Computed values

Zr2TiNi (P4/mmm)
functional: PET-OMat-S (machine-learned potential)
minimum optical phonon frequency ω$_{min}$ at the Γ point (imaginary modes negative): 113.9 cm⁻¹

Zn$_6$SnO$_8$ (Fm$\bar{3}$m)
functional: r²SCAN
remark: without LO-TO splitting
top zone-centre optical mode: 609 cm⁻¹

MgPd2Ag (P4/mmm), on the lattice of MgPd2Zn
functional: DFT-LDA
near-Fermi-level density of states (DOS, window half-width ≈ 0.2 eV): 0.244 states/eV per atom
average Fermi velocity: 10.04 10⁵ m/s

Zr$_2$CSn MAX phase
functional: SevenNet-0 (machine-learned potential)
minimum optical phonon frequency ω$_{min}$ at the Γ point (imaginary modes negative): 49.11 cm⁻¹